Compound	Symmetry	Case	Functional	Remark	Result
Pb2ZrTiO6	R3m	Bi on Ti's site	DFT (r2SCAN)	this charge state isn't settled	Bader charge of the Bi atom (defect charge +1) 2.73 e; Bader charge of the Bi atom (defect charge -1) 1.99 e
zinc-blende cadmium telluride	-	substitutional bismuth impurity at the tellurium site	r2SCAN+rVV10	this charge state isn't settled	Bader charge of the Bi atom (defect charge +1) -0.16 e